[PBEsol on r²SCAN+rVV10 geometries] Be/Ta co-substituted anatase TiO₂ with 1 Be and 2 Ta on the Ti sublattice per 16 f.u., most stable arrangement identified, P1 cell fully relaxed at 0 GPa, ideal anatase axis convention with a ≤ b (remark: not checked against measurements): average Born effective charge of Be along the a axis = 2.13 e, average Z*_bb(Be) = 2.57 e, mean beryllium Born dynamical charge along c = 2.29 e, average Born effective charge of O along the a axis = -3.14 e, average Z*_bb(O) = -3.10 e, mean oxygen Born dynamical charge along c = -2.75 e